Crystal & Space group & System & Functional & Remark & Calculated E$_{g}$ [eV] \\
\hline
monoclinic BaBiO$_{3}$ & C2/m & P = 3 GPa & HISS & - & 1.50 \\
Au$_{3}$Cd$_{2}$AsO$_{6}$ & C2/m & - & hybrid DFT (HSE06) & - & 0.81 \\
PbGeSi$_{4}$N$_{8}$ & I$\bar{4}$ & - & AM05 & - & 2.07 \\
Hf$_{4}$Ru$_{5}$Zn & P4/mmm & P = 5 GPa & hybrid DFT (HSE06) & - & 0.00 \\
AgLiCdSiS4 & I-4 & - & hybrid DFT (HSE06) & - & 2.87 \\
NaTiSe4 & P21/c & - & hybrid DFT (HSE06) & - & 1.70 \\
MnCo$_{2}$Al$_{3}$ & P4/mmm & - & DFT (r2SCAN) & doubtful: the cell isn't fully relaxed & 0.00 \\
SbTeSe$_{3}$ & P2$_{1}$/m & P = 3 GPa & hybrid DFT (HSE06) & - & 0.00 \\
Sr3In2O6 & I4/mmm & -0.75% biaxial strain in the (001) plane & hybrid DFT (HSE06) & - & 2.28 \\
ordered ZrS$_{0.5}$Se$_{1.5}$ & P$\bar{1}$ & - & rev-vdW-DF2 & - & 0.25 \\
Co$_{2}$ZrSi$_{2}$ & I4/mmm & - & hybrid DFT (HSE06) & - & 0.00 \\
NaAgCdSeS & P3m1 & under uniaxial strain of +3% in the [1$\bar{1}$00] direction, other dimensions fixed & M06 & - & 1.42 \\
Rb$_{2}$PdS$_{2}$ & Cmc2$_{1}$ & - & DFT-PBEsol & - & 1.08 \\
AgAlOSe & P4/nmm & - & hybrid DFT (HSE06) & - & 0.00 \\
Pb$_{4}$CdTe$_{5}$ & C2/m & - & r2SCANh & - & 0.88 \\
GeSb$_{2}$Se$_{2}$Te$_{2}$ & R$\bar{3}$m & - & TPSS & - & 0.00 \\